compound & symmetry & system & method & remark & result \\
\hline
HfGeO$_{4}$ & No. 113 & - & PBE & - & electron effective mass 0.42 m₀ \\
aluminum hafnium titanium oxide (Al$_{4}$HfTiO$_{10}$) & No. 38 & ε$_{biax}$ = +1.2% in the (001) plane & PBEsol & doubtful & electron effective mass 3.72 m₀ \\
ScMn2OsB4 & Cmcm & - & PBE & - & formation enthalpy -0.42 eV/atom \\
TaNb$_{3}$As$_{2}$N$_{2}$ & No. 25 & - & PET-OMat-S (machine-learned potential) & - & minimum optical phonon frequency ω$_{min}$ at the Γ point (imaginary modes negative) 76.17 1/cm \\
SnGeSTe & R3m & -2.4% biaxial strain in the (0001) plane & CHGNet 0.3.0 (machine-learned potential) & - & minimum optical phonon frequency ω$_{min}$ at the Γ point (imaginary modes negative) -49.29 1/cm \\
Co4Pt3Pd & Pmmm & at 8 GPa & LDA & - & electronic density of states near the Fermi level (within about 0.2 eV) 1.161 states/eV per atom; spin polarization near the Fermi level -52.91 %; maximum local spin moment 1.717 μ_B \\
gallium indium nitride (Ga$_{2}$InN$_{3}$) & No. 164 & uniaxially strained by -2% along [11-20] & HSE06@PBE & - & calculated band gap E$_{g}$ 1.31 eV \\
4H-Ag & No. 194 & input structure in space group P63/mmc & LDA & - & electronic density of states near the Fermi level (within about 0.2 eV) 0.268 states/eV per atom; Fermi velocity averaged over the Fermi surface 13.61 10⁵ m/s \\
Sn3P4 & P63/m & - & PET-OMat-S (machine-learned potential) & without LO-TO splitting & highest Γ-point phonon frequency 355 1/cm \\
titanium sulfide (TiS) & No. 187 & uniaxially strained by +1% along [0001] & GFN1-xTB (tight binding) & without LO-TO splitting & highest Γ-point phonon frequency 285 1/cm \\
orthorhombic perovskite KNbO$_{3}$ & - & ε$_{biax}$ = -2.25% in the (100) plane & PBEsol & - & strain energy per atom 13.14 meV/atom; mean in-plane stress (negative in compression) -7.562 GPa \\
thallium bismuth sulfide (TlBiS$_{2}$) & No. 166 & ε$_{biax}$ = -0.75% in the (0001) plane & PBE & without LO-TO splitting & highest Γ-point phonon frequency 235 1/cm \\
MgZnO2 & R-3m & -2.25% uniaxial strain along [0001] & PBEsol & - & minimum optical phonon frequency ω$_{min}$ at the Γ point (imaginary modes negative) 174.5 1/cm; average electronic part of the relative permittivity 4.013 \\
sodium calcium bismuth selenide (Na$_{3}$CaBiSe$_{4}$) & No. 215 & - & HSE06@PBE & - & calculated E$_{g}$^dir 2.527 eV \\
Sc3GaN4 & P4/mmm & - & HSE06 & - & calculated band gap E$_{g}$ 1.23 eV \\
RhNiAl$_{2}$ intermetallic & No. 123 & ε$_{biax}$ = -3.6% in the (001) plane & r2SCAN & - & mean atomic volume 12.3 Å³/atom \\